Relaxed structures from a DFT study of these cases:
- C on Si's site with added H near the interface of Si3N4 on Si(001)
- C on Si's site near the interface of Si3N4 on Si(001)

They can include metastable forms and reference structures, such as a clean host or a free molecule. Learned potentials proposed many of the starting structures, and made any amorphous part.

A periodic cell (CH19N72Si162, charge -1), relaxed in r2SCAN:
254
Lattice="11.5491 0 0 0 11.5491 0 0.5542 0.4135 28.1478" pbc="T T T"
N 6.857 3.528 0.025
N 11.398 5.025 0.085
Si 6.569 8.943 0.054
N 6.561 10.631 0.125
H 0.12 5.979 0.292
N 4.038 3.934 0.464
N 4.159 0.21 0.573
Si 9.716 0.453 0.803
Si 9.924 4.552 0.986
Si 9.726 8.461 0.975
Si 2.48 3.461 1.15
Si 5.64 3.796 1.219
Si 2.549 11.515 1.244
Si 2.814 7.724 1.331
Si 5.648 11.408 1.419
Si 5.21 7.826 1.549
Si 9.966 2.365 2.223
Si 2.125 5.664 2.353
Si 9.77 6.385 2.379
Si 5.885 5.803 2.517
Si 9.633 10.199 2.485
Si 5.988 1.916 2.579
Si 2.16 9.633 2.583
Si 2.266 1.804 2.705
Si 5.718 9.669 2.934
Si 8.03 2.163 3.724
Si 0.181 6.05 3.709
Si 0.2 2.145 3.791
Si 7.875 6.046 3.778
Si 0.095 9.874 3.778
Si 3.965 5.769 3.896
Si 7.827 9.841 3.958
Si 4.141 1.928 4.059
Si 3.839 9.727 4.225
Si 0.178 4.103 5.117
Si 7.928 4.075 5.124
Si 0.16 0.222 5.196
Si 7.886 0.272 5.22
Si 0.156 7.915 5.159
Si 4.042 3.923 5.31
Si 3.943 7.694 5.333
Si 7.855 7.879 5.254
Si 3.999 0.118 5.495
Si 9.825 4.055 6.528
Si 9.798 0.189 6.594
Si 2.056 4.023 6.573
Si 6.016 4.026 6.568
Si 2.01 7.831 6.627
Si 5.931 7.829 6.609
Si 9.801 7.846 6.585
Si 2.006 0.194 6.692
Si 6.008 0.183 6.684
Si 9.803 2.15 7.928
Si 9.793 9.79 7.938
Si 2.031 2.143 7.992
Si 5.97 2.14 7.984
Si 2.044 5.917 7.977
Si 5.963 5.922 7.971
Si 9.803 5.925 7.974
Si 2.053 9.759 7.976
Si 5.969 9.753 7.972
Si 4.001 2.143 9.299
Si 7.899 2.149 9.33
Si 4.002 5.943 9.293
Si 7.868 5.919 9.347
Si 4.011 9.753 9.293
Si 7.885 9.75 9.335
Si 11.69 9.759 9.34
Si 11.68 2.15 9.361
Si 11.711 5.908 9.373
Si 4.008 0.157 10.579
Si 7.882 0.189 10.62
Si 11.709 0.182 10.642
Si 3.992 4.058 10.689
Si 4.005 7.837 10.698
Si 7.873 7.825 10.722
Si 11.697 7.838 10.723
Si 7.838 4.03 10.777
Si 11.732 4.028 10.798
Si 5.927 0.205 11.92
Si 2.109 0.196 11.959
Si 9.79 11.683 11.986
Si 5.851 4.015 12.117
Si 9.785 4.058 12.114
Si 2.076 7.83 12.078
Si 5.931 7.81 12.074
Si 9.784 7.777 12.109
Si 2.15 4.026 12.151
Si 9.795 2.061 13.309
Si 2.074 9.84 13.31
Si 5.958 9.846 13.256
Si 2.353 2.028 13.421
Si 5.657 2.025 13.392
Si 9.789 9.755 13.353
Si 5.841 5.928 13.528
Si 2.142 5.961 13.537
Si 9.785 5.913 13.61
C 4.014 1.932 14.503
Si 7.747 2.017 14.527
Si 11.816 2.016 14.589
Si 4.04 10.097 14.563
Si 7.848 9.747 14.665
Si 11.709 9.784 14.704
Si 7.767 5.846 14.913
H 4.023 2.909 15.014
Si 11.78 5.921 14.966
Si 3.986 5.97 15.03
Si 3.998 0.541 15.91
Si 4.093 8.246 15.897
Si 7.847 11.725 15.924
Si 11.636 11.729 16.017
Si 7.803 3.742 16.085
Si 11.757 3.786 16.098
Si 7.749 7.876 16.137
Si 11.837 7.977 16.233
H 9.604 9.792 17.144
Si 2.007 0.295 17.346
Si 9.681 0.691 17.277
Si 9.787 3.165 17.259
Si 9.731 8.3 17.291
Si 5.98 11.772 17.314
Si 3.994 4.383 17.431
Si 5.852 8.562 17.404
Si 2.369 8.7 17.358
Si 6.123 3.219 17.691
Si 1.826 3.312 17.777
N 5.935 10.184 18.096
N 2.16 10.287 18.215
N 6.299 1.531 18.479
N 1.602 1.636 18.496
N 2.779 7.435 18.527
N 5.643 7.436 18.735
N 9.806 3.992 18.876
H 6.428 6.808 18.877
H 11.581 7.198 18.897
H 6.627 10.167 18.854
N 6.682 4.34 18.988
N 1.301 4.547 18.971
N 4.02 5.068 19.376
Si 4.184 6.87 19.39
N 11.156 9.894 19.414
Si 9.939 11.154 19.385
Si 1.359 7.351 19.516
Si 9.845 8.707 19.599
Si 8.247 4.056 19.689
Si 1.277 10.172 19.743
Si 11.313 4.24 19.77
Si 0.773 1.357 20.05
N 8.773 10.066 20.118
Si 6.442 1.662 20.218
Si 5.417 4.281 20.212
N 10.666 0.849 20.257
Si 2.42 4.905 20.285
H 10.04 1.628 20.434
N 1.667 8.756 20.513
N 7.844 2.605 20.634
N 5.13 2.696 20.716
N 0.503 2.916 20.665
N 1.736 6.361 20.816
N 1.607 11.535 20.801
H 4.027 10.269 20.859
N 9.317 7.753 20.984
H 6.168 8.704 20.982
N 8.405 5.038 21.11
N 4.149 7.143 21.162
N 10.959 5.059 21.287
N 6.008 0.549 21.516
Si 2.582 7.747 21.513
H 6.522 5.797 21.61
Si 8.375 9.213 21.589
N 5.776 5.115 21.669
Si 9.607 6.146 21.691
N 6.643 9.213 21.727
N 3.094 4.381 21.8
N 4.003 10.386 21.875
Si 8.318 3.574 22.008
Si 11.258 3.477 22.053
Si 4.905 1.78 22.163
Si 4.281 5.706 22.218
Si 2.664 11.467 22.217
Si 5.717 10.56 22.293
N 3.188 1.569 22.361
N 9.8 2.764 22.4
H 11.598 8.768 22.487
Si 2.518 3.097 22.83
H 11.032 11.571 22.799
N 11.319 7.97 23.047
N 2.425 8.083 23.104
N 0.837 3.035 23.221
N 8.978 9.532 23.231
N 9.303 6.412 23.427
N 8.002 3.797 23.719
N 5.455 2.021 23.821
Si 9.83 8.079 23.833
N 2.113 10.836 23.801
N 10.905 11.517 23.81
N 8.234 0.933 23.863
Si 9.116 2.403 23.918
N 4.224 5.948 23.918
Si 1.119 7.429 23.925
N 6.066 10.808 24.003
N 1.371 5.785 24.081
H 4.445 7.912 24.242
Si 9.242 11.07 24.18
Si 2.682 9.247 24.314
Si 6.6 0.867 24.447
N 3.102 3.526 24.363
H 0.605 5.273 24.509
Si 8.402 5.318 24.485
Si 2.832 5.196 24.747
N 4.314 8.815 24.688
Si 11.995 2.736 24.843
Si 0.814 11.535 24.771
N 7.051 6.292 24.887
Si 5.503 5.635 25.021
N 10.29 2.5 25.083
Si 4.478 2.787 25.07
N 1.419 8.429 25.321
Si 5.571 9.758 25.29
N 1.309 1.481 25.531
N 10.11 8.391 25.555
N 5.245 4.134 25.791
N 11.957 4.083 25.897
N 8.821 10.827 25.857
N 9.123 4.876 26.017
N 11.905 10.708 26.144
N 6.585 0.996 26.19
N 3.935 1.725 26.315
Si 10.318 3.717 26.257
N 6.991 8.832 26.28
Si 11.677 9.031 26.263
Si 6.776 7.07 26.446
Si 8.83 9.216 26.358
N 2.819 5.333 26.484
N 4.752 10.571 26.516
N 5.199 6.514 26.567
Si 2.316 1.711 26.943
Si 5.043 0.623 27.004
H 4.051 10.025 27
Si 8.011 11.929 27.035
Si 4.447 5.058 27.073
Si 1.421 4.571 27.16
H 10.284 3.25 27.639
Si 8.588 5.075 27.688
N 7.8 6.577 27.687
Si 12.004 11.073 27.826
N 9.043 1.324 27.896
N 2.063 3.178 27.934
H 2.988 8.322 28.047
N 11.61 9.242 28.026
N 2.045 11.878 27.994
H 7.749 2.973 28.121
H 8.388 7.306 28.08
N 8.85 8.993 28.066

A periodic cell (CH19N72Si162, charge -1), relaxed in r2SCAN:
254
Lattice="11.5491 0 0 0 11.5491 0 0.5542 0.4135 28.1478" pbc="T T T"
N 6.862 3.519 0.026
Si 6.562 8.938 0.037
N 11.398 5.019 0.1
N 6.555 10.626 0.121
H 0.105 5.98 0.29
N 4.038 3.923 0.467
N 4.155 0.209 0.574
Si 9.712 0.445 0.805
Si 9.916 4.543 0.977
Si 9.719 8.46 0.966
Si 2.48 3.447 1.148
Si 5.642 3.781 1.214
Si 2.546 11.504 1.237
Si 2.815 7.702 1.327
Si 5.644 11.395 1.414
Si 5.213 7.813 1.54
Si 9.963 2.35 2.224
Si 2.124 5.641 2.347
Si 9.765 6.37 2.375
Si 5.883 5.786 2.51
Si 9.63 10.183 2.49
Si 5.99 1.895 2.579
Si 2.16 9.613 2.576
Si 2.264 1.785 2.706
Si 5.715 9.652 2.931
Si 8.033 2.127 3.732
Si 0.178 6.017 3.701
Si 0.196 2.111 3.794
Si 7.872 6.014 3.772
Si 0.094 9.842 3.776
Si 3.965 5.738 3.891
Si 7.825 9.808 3.96
Si 4.143 1.895 4.059
Si 3.838 9.696 4.223
Si 7.925 4.042 5.123
Si 0.176 4.07 5.117
Si 0.158 0.183 5.202
Si 7.891 0.229 5.233
Si 7.853 7.839 5.249
Si 0.157 7.875 5.15
Si 4.043 3.891 5.306
Si 3.944 7.66 5.326
Si 4 0.083 5.497
Si 9.822 4.01 6.527
Si 9.803 0.127 6.614
Si 2.057 3.985 6.569
Si 6.016 3.986 6.568
Si 2.01 7.792 6.618
Si 5.931 7.785 6.604
Si 9.804 7.787 6.573
Si 6.008 0.138 6.691
Si 2.007 0.154 6.695
Si 9.805 2.103 7.929
Si 2.032 2.105 7.992
Si 5.972 2.098 7.987
Si 2.045 5.879 7.973
Si 5.965 5.88 7.972
Si 9.805 5.874 7.979
Si 2.054 9.711 7.974
Si 5.972 9.7 7.974
Si 9.8 9.701 7.954
Si 4.002 2.097 9.298
Si 7.902 2.095 9.33
Si 4.002 5.9 9.291
Si 4.012 9.697 9.289
Si 7.883 9.667 9.345
Si 11.68 2.099 9.36
Si 7.867 5.865 9.355
Si 11.717 5.853 9.377
Si 11.704 9.677 9.357
Si 4.01 11.65 10.563
Si 7.902 11.666 10.595
Si 11.694 11.663 10.618
Si 3.992 4.015 10.685
Si 4.007 7.783 10.708
Si 7.843 3.978 10.778
Si 11.734 3.977 10.801
Si 7.858 7.752 10.76
Si 11.723 7.753 10.765
Si 2.091 11.651 11.912
Si 5.951 11.661 11.875
Si 9.793 11.643 11.983
Si 5.851 3.948 12.115
Si 9.789 4.026 12.118
Si 2.117 7.74 12.139
Si 5.902 7.731 12.122
Si 9.788 7.746 12.123
Si 2.156 3.954 12.158
Si 5.673 1.918 13.322
Si 9.799 2.027 13.303
Si 2.077 9.781 13.312
Si 5.961 9.789 13.261
Si 2.344 1.914 13.356
Si 9.791 9.729 13.366
Si 2.163 5.842 13.632
Si 5.841 5.819 13.599
Si 9.792 5.89 13.612
C 4.019 1.751 14.333
Si 7.745 1.998 14.514
Si 11.829 1.999 14.58
Si 4.04 10.027 14.556
Si 7.847 9.73 14.675
Si 11.716 9.767 14.713
H 4.023 2.716 14.891
Si 7.791 5.83 14.934
Si 11.766 5.903 14.99
Si 4.012 5.825 15.196
Si 3.996 0.501 15.847
Si 4.102 8.201 15.931
Si 7.841 11.723 15.923
Si 11.642 11.728 16.018
Si 7.822 3.728 16.076
Si 11.754 3.776 16.095
Si 7.747 7.872 16.158
Si 11.851 7.973 16.249
Si 3.98 3.903 16.724
H 9.616 9.787 17.115
Si 2.03 0.331 17.325
Si 5.953 0.271 17.284
Si 9.679 0.693 17.263
Si 9.797 3.165 17.259
Si 9.74 8.299 17.297
Si 5.853 8.593 17.43
Si 2.388 8.726 17.379
Si 6.097 3.313 17.648
Si 1.867 3.396 17.743
N 5.917 10.234 18.079
N 2.17 10.327 18.206
N 6.212 1.613 18.43
N 1.666 1.7 18.457
N 2.793 7.496 18.56
N 5.662 7.497 18.775
N 9.819 4.022 18.856
H 6.415 6.819 18.854
H 11.595 7.241 18.922
H 6.585 10.229 18.858
N 6.667 4.396 18.966
N 1.342 4.595 18.967
Si 4.199 6.911 19.434
N 11.171 9.914 19.396
Si 9.956 11.173 19.366
N 4.041 5.19 19.517
Si 1.374 7.395 19.544
Si 9.86 8.731 19.602
Si 8.24 4.094 19.655
Si 1.288 10.209 19.74
Si 11.344 4.281 19.753
Si 0.813 1.408 20.008
N 8.796 10.096 20.119
N 10.701 0.895 20.178
Si 6.406 1.729 20.183
Si 5.4 4.37 20.212
H 10.075 1.678 20.331
Si 2.476 4.965 20.284
N 1.668 8.808 20.539
N 7.841 2.631 20.585
N 0.515 2.949 20.644
N 5.127 2.768 20.718
N 1.753 6.408 20.838
N 1.621 11.584 20.78
H 4.006 10.275 20.867
N 9.321 7.777 20.981
H 6.156 8.719 20.994
N 8.411 5.058 21.085
N 4.178 7.245 21.217
N 10.966 5.084 21.276
N 5.993 0.598 21.486
Si 2.598 7.796 21.531
Si 8.373 9.24 21.58
N 5.798 5.151 21.711
H 6.53 5.848 21.663
Si 9.608 6.163 21.678
N 6.643 9.26 21.708
N 3.082 4.425 21.834
N 3.998 10.423 21.879
Si 11.258 3.493 22.031
Si 8.316 3.589 21.972
Si 4.901 1.833 22.15
Si 4.286 5.754 22.221
Si 2.663 11.509 22.212
Si 5.714 10.605 22.271
N 3.186 1.609 22.36
N 9.796 2.771 22.367
H 11.596 8.768 22.468
Si 2.512 3.137 22.831
H 11.028 11.581 22.797
N 11.313 7.989 23.051
N 2.41 8.114 23.121
N 0.828 3.054 23.212
N 8.969 9.55 23.228
N 9.29 6.429 23.415
N 8.006 3.812 23.691
N 5.448 2.047 23.82
Si 9.82 8.094 23.823
N 2.105 10.867 23.799
N 10.895 11.531 23.807
N 8.228 0.951 23.858
Si 9.116 2.42 23.888
N 4.211 5.972 23.935
Si 1.111 7.452 23.932
N 6.06 10.837 23.991
N 1.357 5.81 24.105
H 4.429 7.934 24.24
Si 9.231 11.086 24.173
Si 2.674 9.277 24.317
Si 6.594 0.894 24.442
N 3.081 3.542 24.382
H 0.588 5.298 24.525
Si 8.393 5.329 24.466
N 4.305 8.836 24.691
Si 11.994 2.754 24.833
Si 2.824 5.218 24.754
Si 0.801 11.551 24.769
N 7.042 6.299 24.886
Si 5.492 5.645 25.021
N 10.286 2.517 25.06
Si 4.466 2.803 25.068
N 1.414 8.454 25.33
Si 5.566 9.78 25.272
N 1.295 1.494 25.534
N 10.102 8.4 25.55
N 5.24 4.143 25.795
N 11.949 4.09 25.904
N 8.812 10.837 25.853
N 9.112 4.882 26.004
N 11.884 10.726 26.144
N 6.582 1.01 26.19
Si 10.308 3.724 26.241
N 3.928 1.734 26.317
N 6.99 8.837 26.277
Si 11.665 9.046 26.257
Si 8.824 9.224 26.35
Si 6.774 7.073 26.443
N 2.815 5.341 26.499
N 4.758 10.583 26.514
N 5.198 6.52 26.58
Si 2.308 1.715 26.939
Si 5.04 0.635 26.999
H 4.048 10.035 26.982
Si 8.003 11.932 27.031
Si 4.444 5.062 27.077
Si 1.418 4.573 27.164
H 10.256 3.245 27.62
Si 8.582 5.074 27.674
N 7.795 6.577 27.689
Si 11.997 11.076 27.824
N 9.034 1.317 27.908
N 2.056 3.175 27.94
H 2.985 8.296 28.044
N 11.604 9.248 28.024
N 2.039 11.877 27.991
H 7.759 2.966 28.119
H 8.394 7.302 28.072
N 8.846 8.995 28.06

A periodic cell (CH19N72Si162, net moment 1 μB), relaxed in r2SCAN:
254
Lattice="11.5491 0 0 0 11.5491 0 0.5542 0.4135 28.1478" pbc="T T T"
N 6.862 3.519 0.026
Si 6.565 8.939 0.041
N 11.4 5.019 0.096
N 6.556 10.628 0.12
H 0.105 5.982 0.281
N 4.039 3.924 0.466
N 4.157 0.209 0.573
Si 9.714 0.445 0.803
Si 9.92 4.543 0.978
Si 9.721 8.459 0.967
Si 2.481 3.449 1.148
Si 5.643 3.784 1.214
Si 2.547 11.505 1.237
Si 2.814 7.705 1.329
Si 5.645 11.398 1.413
Si 5.212 7.815 1.542
Si 9.965 2.352 2.222
Si 2.123 5.644 2.349
Si 9.766 6.372 2.375
Si 5.885 5.79 2.511
Si 9.631 10.186 2.489
Si 5.991 1.899 2.579
Si 2.16 9.617 2.578
Si 2.265 1.788 2.706
Si 5.717 9.656 2.931
Si 8.034 2.134 3.73
Si 0.177 6.024 3.704
Si 0.197 2.118 3.793
Si 7.874 6.022 3.774
Si 0.094 9.849 3.777
Si 3.965 5.744 3.891
Si 7.827 9.815 3.96
Si 4.143 1.902 4.058
Si 3.839 9.703 4.223
Si 7.926 4.049 5.122
Si 0.175 4.077 5.117
Si 0.158 0.191 5.201
Si 7.891 0.238 5.232
Si 0.155 7.885 5.153
Si 4.043 3.897 5.305
Si 3.944 7.668 5.326
Si 7.855 7.849 5.252
Si 4 0.091 5.496
Si 9.822 4.02 6.527
Si 9.803 0.14 6.614
Si 2.057 3.994 6.567
Si 6.016 3.994 6.565
Si 2.01 7.803 6.618
Si 5.931 7.795 6.604
Si 9.803 7.803 6.582
Si 6.008 0.148 6.689
Si 2.007 0.164 6.693
Si 9.804 2.115 7.93
Si 2.031 2.115 7.99
Si 5.971 2.109 7.984
Si 2.044 5.888 7.969
Si 5.964 5.889 7.969
Si 9.804 5.884 7.979
Si 2.054 9.723 7.974
Si 5.971 9.712 7.973
Si 9.799 9.723 7.964
Si 4.001 2.109 9.296
Si 7.898 2.109 9.33
Si 4.001 5.91 9.286
Si 4.011 9.712 9.288
Si 11.682 2.111 9.36
Si 7.864 5.877 9.353
Si 11.718 5.864 9.375
Si 7.876 9.69 9.351
Si 11.709 9.699 9.363
Si 4.009 11.666 10.564
Si 7.889 11.691 10.607
Si 11.703 11.686 10.63
Si 3.99 4.028 10.682
Si 4.006 7.795 10.698
Si 7.841 3.99 10.777
Si 11.733 3.988 10.799
Si 7.86 7.767 10.753
Si 11.719 7.767 10.757
Si 2.105 11.679 11.932
Si 5.933 11.692 11.896
Si 9.791 11.649 11.979
Si 5.846 3.967 12.114
Si 9.787 4.034 12.115
Si 2.114 7.761 12.125
Si 5.902 7.754 12.107
Si 9.787 7.753 12.117
Si 2.157 3.97 12.158
Si 9.798 2.032 13.294
Si 2.067 9.794 13.312
Si 5.966 9.804 13.26
Si 2.349 1.95 13.389
Si 5.663 1.958 13.357
Si 9.79 9.734 13.359
Si 5.857 5.845 13.583
Si 2.14 5.867 13.617
Si 9.79 5.896 13.607
C 4.016 1.829 14.429
Si 7.752 1.995 14.512
Si 4.037 10.026 14.544
Si 11.817 1.995 14.578
Si 7.849 9.729 14.672
Si 11.708 9.768 14.71
Si 7.794 5.839 14.933
H 4.019 2.797 14.975
Si 11.757 5.912 14.992
Si 4.009 5.908 15.147
Si 3.995 0.478 15.862
Si 4.102 8.226 15.946
Si 7.849 11.717 15.919
Si 11.631 11.723 16.018
Si 7.84 3.728 16.063
Si 11.734 3.775 16.082
Si 7.753 7.874 16.157
Si 11.839 7.977 16.248
Si 3.987 4.101 16.897
H 9.607 9.791 17.115
Si 2.012 0.311 17.33
Si 9.676 0.683 17.274
Si 9.795 3.151 17.267
Si 9.736 8.304 17.305
Si 5.971 11.799 17.288
Si 5.866 8.582 17.433
Si 2.369 8.714 17.379
Si 6.154 3.28 17.655
Si 1.811 3.369 17.744
N 5.926 10.221 18.087
N 2.163 10.313 18.206
N 6.234 1.599 18.427
N 1.653 1.688 18.456
N 2.783 7.47 18.542
N 5.651 7.472 18.758
N 9.815 4.013 18.856
H 6.429 6.833 18.894
H 11.588 7.224 18.909
H 6.58 10.217 18.878
N 6.669 4.378 18.958
N 1.328 4.579 18.952
Si 4.189 6.888 19.416
N 11.166 9.908 19.401
Si 9.951 11.167 19.38
N 4.03 5.146 19.45
Si 1.366 7.377 19.534
Si 9.853 8.727 19.608
Si 8.242 4.086 19.663
Si 1.283 10.196 19.746
Si 11.333 4.272 19.757
Si 0.807 1.397 20.023
N 8.79 10.092 20.124
N 10.697 0.89 20.189
Si 6.414 1.711 20.192
Si 5.394 4.341 20.201
Si 2.465 4.941 20.275
H 10.071 1.668 20.364
N 1.669 8.787 20.525
N 7.839 2.626 20.589
N 0.519 2.946 20.645
N 5.122 2.743 20.703
N 1.748 6.385 20.822
N 1.621 11.571 20.779
H 4.015 10.282 20.859
N 9.315 7.769 20.978
H 6.151 8.7 21.004
N 8.408 5.053 21.085
N 4.167 7.206 21.192
N 10.962 5.078 21.273
N 5.997 0.583 21.484
Si 2.592 7.774 21.524
H 6.53 5.827 21.634
Si 8.371 9.231 21.589
N 5.789 5.139 21.681
Si 9.607 6.16 21.682
N 6.641 9.245 21.712
N 3.092 4.408 21.813
N 4 10.412 21.873
Si 11.26 3.489 22.036
Si 8.316 3.585 21.979
Si 4.901 1.816 22.149
Si 4.287 5.736 22.22
Si 2.666 11.495 22.216
Si 5.714 10.591 22.277
N 3.186 1.597 22.352
N 9.797 2.767 22.365
H 11.597 8.782 22.495
Si 2.516 3.125 22.828
H 11.031 11.571 22.797
N 11.314 7.979 23.045
N 2.415 8.101 23.111
N 0.832 3.048 23.209
N 8.973 9.542 23.228
N 9.295 6.422 23.416
N 8.006 3.807 23.692
N 5.451 2.039 23.813
Si 9.824 8.087 23.828
N 2.107 10.855 23.795
N 10.899 11.524 23.807
N 8.231 0.945 23.854
Si 9.118 2.412 23.891
N 4.219 5.962 23.926
Si 1.114 7.442 23.928
N 6.062 10.829 23.991
N 1.363 5.799 24.093
H 4.438 7.926 24.237
Si 9.235 11.08 24.176
Si 2.677 9.265 24.314
Si 6.597 0.886 24.442
N 3.09 3.537 24.371
H 0.597 5.288 24.521
Si 8.396 5.324 24.471
N 4.31 8.83 24.683
Si 11.997 2.749 24.833
Si 2.828 5.21 24.751
Si 0.806 11.545 24.769
N 7.046 6.296 24.883
Si 5.497 5.641 25.021
N 10.29 2.513 25.059
Si 4.471 2.797 25.066
N 1.416 8.445 25.323
Si 5.568 9.773 25.276
N 1.301 1.489 25.53
N 10.106 8.396 25.551
N 5.243 4.138 25.791
N 11.953 4.087 25.899
N 8.815 10.834 25.852
N 9.115 4.878 26.005
N 11.892 10.718 26.143
N 6.583 1.006 26.187
Si 10.312 3.72 26.242
N 3.931 1.731 26.313
N 6.991 8.835 26.277
Si 11.67 9.039 26.258
Si 6.776 7.072 26.442
Si 8.826 9.221 26.352
N 2.817 5.336 26.492
N 4.756 10.579 26.511
N 5.2 6.516 26.575
Si 2.311 1.713 26.939
Si 5.042 0.631 26.998
H 4.049 10.032 26.984
Si 8.005 11.931 27.031
Si 4.447 5.059 27.075
Si 1.419 4.571 27.162
H 10.264 3.242 27.621
Si 8.585 5.072 27.676
N 7.798 6.575 27.687
Si 12.001 11.073 27.823
N 9.037 1.318 27.904
N 2.059 3.175 27.938
H 2.985 8.299 28.046
N 11.607 9.245 28.025
N 2.041 11.877 27.991
H 7.759 2.966 28.12
H 8.395 7.301 28.072
N 8.848 8.994 28.062
